Simulation summary

With r²SCAN, we obtain for Ir substituting for Cu in Cu3N (Pm-3m) (1 in 24) a unit-cell parameter a of 3.799 Å, an average of the 2 shortest interatomic distances from the doping site of 1.978 Å and a relative change in mean atomic volume of 0.792 %.

Calculations on the IrTi3(010) surface (Immm) (4.4 Å thin film) with HSE03 yield a density of states within about 0.2 eV of the Fermi energy of 1.434 states/eV per atom.

With PBEsol, we obtain for the MoWSiGe3(010) surface (Cm) (4.9 Å thin film) a workfunction of 4.7 eV.

With r²SCAN, we obtain for a neutral V_Ca center (site 2 of 3) in Y3Ca5S8 (R-3m) (32 atoms per supercell) a density of states within about 0.4 eV of the Fermi energy of 0.235 states/eV per atom.

With HSEsol, we obtain for PdRuP (F-43m) a density of states within about 0.2 eV of the Fermi energy of 0.305 states/eV per atom and an average Fermi velocity of 9.163 10⁵ m/s.

With HSEsol, we obtain for the TiCdInCl6(11-20) surface (P312) (9.9 Å thin film) a CBM depth below vacuum of 3.9 eV.

With r²SCAN, we obtain for an Au_In center in InTi3 (Pm-3m) (on 1 of 8 sublattice sites) a density of states within about 0.4 eV of the Fermi energy of 1.220 states/eV per atom.

With mBEEF, we obtain for a Rh_Ti center (8-fold site) in hexagonal Ti5Si3 (on 1 of 20 sublattice sites) (remark: doubtful: it includes the strain energy of another functional's geometry) a substitution energy E_sub of -0.1 eV.

With HSE06, we obtain for Cd2PbSTe2 (P3m1) a unit-cell parameter a of 4.675 Å and a unit-cell parameter c of 11.30 Å.

Calculations on Cd substituting for Cu in Ag2CuTaTe4 (P-42m) (1 in 4) with PBEsol yield a substitution energy E_sub of 1.1 eV.

Calculations on Ir2CaSiGe (P4/nmm) with r²SCAN yield a density of states within about 0.4 eV of the Fermi energy of 0.411 states/eV per atom.

With r²SCAN+D3(BJ), we obtain for GaBiSe2Te (P3m1) a mean atomic volume of 27 Å3/atom.

Calculations on Cu substituting for Zn in BaIrZnIn (R3m) (1 in 8) with r²SCAN yield a unit-cell parameter a of 4.444 Å, a unit-cell parameter c of 18.27 Å, an average of the 6 shortest interatomic distances from the doping site of 2.665 Å and a relative change in mean atomic volume of -0.459 %.

With HISS, we obtain for the AlInSe2(010) surface (Cc) (8.7 Å thin film) a CBM depth below vacuum of 3.1 eV.

With PBEsol+D3(BJ), we obtain for Ga2InSb3 (C222_1) a density of states within about 0.4 eV of the Fermi energy of 0.437 states/eV per atom.

With PBEsol, we obtain for AlHg3Sr2 (P-6m2) a density of states within about 0.4 eV of the Fermi energy of 0.529 states/eV per atom.

Calculations on the Al3Ga2PAs4(11-20) surface (R3m) (8.0 Å thin film) with HSE06 yield a theoretical minimum vertical band gap of 2.168 eV.

Calculations on a neutral V_Rh center in CoRh2IrO8 (Cmmm) (24 atoms per supercell) with HSE06 yield a max. atomic spin moment m_s of 0.709 μB.

With HSE06, we obtain for a neutral Li interstitial in NaIn2GaF6 (Fm-3m) (40-atom cell, from the pure elements) (remark: doubtful: it includes the strain energy of another functional's geometry) a defect formation energy of 0.8 eV.

Calculations on Al3B2As5 (I-4m2) with AM05 yield a theoretical largest spacing between adjacent energy levels near the Fermi level of 0.535 eV and a theoretical ε(lowest unoccupied) − ε(highest occupied) of 0.535 eV.

Calculations on a Sc_Pb center in PbAuNaTe2 (P-1) (on 1 of 6 sublattice sites) with r²SCAN+rVV10 yield a substitution energy E_sub of -1.4 eV.

Calculations on the Al2RhTa(110) surface (P4/mmm) (12.4 Å thin film) with r²SCAN yield an average nearest-neighbor distance of 2.598 Å, a z_max − z_min of the slab's atomic positions of 10.45 Å and a closest atom–atom distance of 2.517 Å.

Calculations on Ni substituting for Cu (site 2 of 4) in Cu10Sn3 (P63/m) (1 in 20) with r²SCAN yield a unit-cell parameter a of 7.245 Å, a unit-cell parameter c of 7.888 Å, an average of the 11 shortest interatomic distances from the doping site of 2.614 Å and a relative change in mean atomic volume of -0.480 %.

With HSE06, we obtain for Br substituting for As in wurtzite GaAs (P63mc) (1 in 24) a theoretical largest spacing between adjacent energy levels near the Fermi level of 1.179 eV and a theoretical ε(lowest unoccupied) − ε(highest occupied) of 0.000 eV. When undoped GaAs (phase not stated) is measured, the band gap is 1.42 eV (298 K, direct, intrinsic).